a-InGaZnO$_{4}$ with OH coverage of 6.9 nm⁻², C atom (in C4H12N2Zr; bonded to 3 H and N; one of 4 alike) of the adsorbed product of the step O-H* + O-Zr(NMe2)3* → (O)2Zr(NMe2)2* + HNMe2 (earlier: Zr(NMe2)4 binds at O-H and loses NMe2 as HNMe2), coverage 0.86 per nm² by r²SCAN ΔSCF on r²SCAN+rVV10 geometries (remark: its lab check passed, but had no case like this; one small patch, and a learned potential made the glass; the surface is metastable, as it has a lower form; the product may have lower forms) -> C 1s core ionization energy (relative to the vacuum level of the surface with no adsorbate, calibrated using one experimental peak) 290.08 eV
bare TiN(100) surface, C atom (bonded to 2 H, N and C) of intact adsorbed HNEtMe, coverage 0.86 per nm² by PBEsol ΔSCF on r²SCAN+rVV10 geometries (remark: its lab check passed, but had no case like this; the hole is probably overscreened in this small cell) -> C 1s BE (vs. E$_{F}$, one-point calibration to experiment) 287.15 eV
pristine Mo(110), C atom (bonded to 3 H and C; one of 6 alike) of intact adsorbed SiH2(NHtBu)2, coverage 0.65 per nm² by r²SCAN ΔSCF on r²SCAN+rVV10 geometries (remark: its lab check passed, but had no case like this; at best metastable, as a reacted form is lower) -> C 1s BE (vs. E$_{F}$, one-point calibration to experiment) 284.66 eV
hydroxylated (001) surface of anatase TiO$_{2}$ with 4.7 terminal OH groups per nm², C atom (bonded to 3 H and C) of intact adsorbed EtCOOH, coverage 0.78 per nm² by PBEsol ΔSCF on r²SCAN+rVV10 geometries (remark: the real surface's full reconstruction is left out) -> C 1s core ionization energy (relative to the vacuum level of the surface with no adsorbate, calibrated using one experimental peak) 290.28 eV
β-Si3N4(0001) with 6.0 NH2 and 6.0 NH per nm², C atom (in a molecule with no bond to the surface; bonded to H and 2 C; one of 5 alike) of intact adsorbed SiPh(OMe)3, coverage 0.67 per nm² by PBEsol ΔSCF on r²SCAN+rVV10 geometries (remark: its lab check passed, but had no case like this; less sure, as electrons probably drifted into a level that the hole pulls down) -> C 1s core ionization energy (relative to the vacuum level of the surface with no adsorbate, calibrated using one experimental peak) 289.44 eV
pristine Ru(0001), C atom (bonded to H and 2 C, and to Ru of the surface; C-C 1.44 to 1.45 Å, C-surface Ru 2.42 Å) of intact adsorbed Mo(C6H6)2, coverage 0.99 per nm² by RPBE ΔSCF on r²SCAN+rVV10 geometries (remark: its lab check passed, but had no case like this; partly dissociated, with a bond stretched by over 18%; at best metastable, as a reacted form is lower) -> C 1s BE (vs. E$_{F}$, one-point calibration to experiment) 284.51 eV
amorphous Al$_{2}$O$_{3}$ with 7.2 F atoms/nm², C atom (bonded to 2 H, C and Ga, and to Al of the surface) of intact adsorbed GaEt3, coverage 0.90 per nm² by HSE06 ΔSCF on r²SCAN+rVV10 geometries (remark: its lab check passed, but had no case like this; one small patch, and a learned potential made the glass; the surface is metastable, as it has a lower form; a bond of the surface opens) -> C 1s core ionization energy (relative to the vacuum level of the surface with no adsorbate, calibrated using one experimental peak) 290.71 eV
TMS-silylated amorphous SiO$_{2}$ with 2.1 O-SiMe3 and 2.1 OH per nm², C atom (in C5H9N2, which has no bond to the surface; bonded to H and 2 N) of reacted 1,3-dimethylimidazol-2-ylidene (turned into C5H9N2 (with H from the slab, with no bond to the surface)), coverage 0.69 per nm² by HSE06 ΔSCF on r²SCAN+rVV10 geometries (remark: its lab check passed, but had no case like this; one small patch, and a learned potential made the glass; the surface is metastable, as it has a lower form; other products may be lower) -> C 1s core ionization energy (relative to the vacuum level of the surface with no adsorbate, calibrated using one experimental peak) 292.45 eV
pristine Cu(111), C atom (in C2H4; bonded to 2 H and C, and to Cu of the surface; one of 2 alike) of the adsorbed product of the step Et* → CH2=CH2* + H* (earlier: Et is adsorbed alone), coverage 1.14 per nm² by PBEsol ΔSCF on r²SCAN+rVV10 geometries (remark: the product may have lower forms) -> C 1s BE (vs. E$_{F}$, one-point calibration to experiment) 284.04 eV
(0001)-oriented AlN with three-quarters of a monolayer of fluorine atoms, referenced to the topmost aluminum layer, C atom (in CH3; bonded to 3 H, and to Al of the surface) of reacted InMe3 (split into C2H6In (on Al and F) and CH3 (on Al)), coverage 1.00 per nm² by HSE06 ΔSCF on r²SCAN+rVV10 geometries (remark: its lab check passed, but had no case like this; the slab has an unscreened polarization field; the slab's own field lowers the top's lines by roughly 0.55 eV against the substrate's; other products may be lower) -> C 1s core ionization energy (relative to the vacuum level of the surface with no adsorbate, calibrated using one experimental peak) 288.65 eV
hydroxylated ($\bar{1}$11) surface of monoclinic HfO$_{2}$ with 2.3 terminal and 2.3 bridging OH groups per nm², C atom (bonded to 2 H, N and C) of intact adsorbed HNEtMe, coverage 0.76 per nm² by r²SCAN ΔSCF on r²SCAN+rVV10 geometries (remark: its lab check passed, but had no case like this) -> C 1s core ionization energy (relative to the vacuum level of the surface with no adsorbate, calibrated using one experimental peak) 290.87 eV
bare GaN(10$\bar{1}$0) surface, C atom (bonded to H and 2 C, and to Ga of the surface; one of 2 alike) of intact adsorbed MgCp2, coverage 1.01 per nm² by HSE06 ΔSCF on r²SCAN+rVV10 geometries (remark: its lab check passed, but had no case like this; partly dissociated, with a bond stretched by over 18%) -> C 1s core ionization energy (relative to the vacuum level of the surface with no adsorbate, calibrated using one experimental peak) 289.33 eV